Q: What does r2SCAN molecular dynamics give for the recoil ejection of Mo from the surface of monolayer MoS2 containing F_S substitutional defects at 1.4 nm⁻² (θ = 0° kick along the outward normal to Mo, 17.59 eV, anchored by 5 Mo-S and 1 Mo-F bonds, 1.58 Å below the highest atom, 1.40 nm² cell, 0 K, single trajectory)?
A: The kinetic energy of the Mo along the normal (at 9.12 fs) is 14.07 eV, the kinetic energy of the Mo along the normal (at 20.53 fs) is 8.14 eV, the kinetic energy of the Mo along the normal (at 34.86 fs) is 6.25 eV, the kinetic energy of the Mo along the normal (at 47.66 fs) is 5.93 eV, the kinetic energy of the Mo along the normal (at 63.47 fs) is 5.50 eV and the kinetic energy of the Mo along the normal (at 77.3 fs) is 4.81 eV.

Q: What does r2SCAN molecular dynamics give for the recoil ejection of Mo from the surface of clean Mo(100) (one run with a 8.699 eV kick on the outermost Mo, bonded to the surface by 9 Mo-Mo bonds, 25° from the outward normal at a random open azimuth, 0.79 nm² surface cell at 0 K)?
A: The kinetic energy of the Mo along the normal (at 148.22 fs) is 0.96 eV, the kinetic energy of the Mo along the normal (at 186.66 fs) is 0.60 eV and the kinetic energy of the Mo along the normal (at 235.38 fs) is 0.38 eV.